According to HSE06, AgSn4Se5 (110) (I4/m) (6.5 Å thick film) has a calculated energy gap of 0.00 eV. At the HSE06+D3 level, a two-dimensional structure of VPt3S4Se4 (Pm) (number of layers: 1) shows a calculated energy gap of 1.08 eV. According to r2SCAN, Ag2CdPbTe4 (Fmm2) has a calculated energy gap of 0.00 eV. At the PBEsol level, VCo2Si3 (11-20) (R3m) (5.6 Å thick film) shows a calculated energy gap of 0.00 eV. At the vdW-DF-cx level, CrWN2 (11-20) (R3m) (7.1 Å thick film) (remark: not the ground state) shows a calculated energy gap of 0.00 eV. At the HISS level, SrCaMgAsSb (110) (Cmc2_1) (8.7 Å thick film) shows a calculated energy gap of 1.39 eV. At the HSE06 level, Sc3Ag3TeSe5 (P31m) shows a calculated energy gap of 1.41 eV. According to HSE06, Cs4RhO4 (010) (C2/m) (9.9 Å thick film) has a calculated energy gap of 2.08 eV. At the HSE06 level, MgYPd2 (110) (P4/mmm) (7.1 Å thick film) shows a calculated energy gap of 0.00 eV. According to LDA, MoPd2Au2 (P-3m1) has a calculated energy gap of 0.00 eV. At the LDA level, HfNbAg (P4/nmm) shows a calculated energy gap of 0.00 eV. According to HSE06, RbK3C4O4 (Amm2) has a calculated energy gap of 3.43 eV.